First-principles data

amorphous gallium zinc oxide with an atomic Ga:Zn ratio of 5:1, O atom (neighbours Ga at 1.84 Å (which has 4 O), Ga at 1.91 Å (5 O), Ga at 2.03 Å (5 O)), quenched structure 4, no defects, broadening of 1 eV, energy axis shifted so the ZnO peak matches experiment | LAK with a full core hole on r²SCAN geometries (remark: not checked against measurements; a learned potential made the glass) | absolute height of the 1st of 2 peaks in the oxygen K-edge absorption spectrum: 1.44 Mb | O K-edge absorption cross section at the 2nd of 2 peaks: 0.55 Mb
amorphous multicomponent oxide with In, Ga and Zn cations in a mole ratio of 3:2:1, O atom (neighbours In at 2.04 Å (which has 6 O), In at 2.07 Å (5 O), In at 2.12 Å (6 O); 2.58 Å from the defect) at an O vacancy (charge 0; the missing O was bonded to 3 In and 1 Ga; nearest metals Ga at 1.6 Å, In at 2.0 Å, In at 2.6 Å, In at 2.6 Å and In at 3.6 Å), 1 eV smearing, energy calibration from the experimental ZnO peak position | r²SCAN with half a core hole (remark: not checked against measurements; a learned potential made the glass) | absolute height of the 1st of 3 peaks in the oxygen K-edge absorption spectrum: 1.13 Mb | O K-edge absorption cross section at the 2nd of 3 peaks: 0.58 Mb | O K-edge NEXAFS cross section at the 3rd of 3 maxima: 1.07 Mb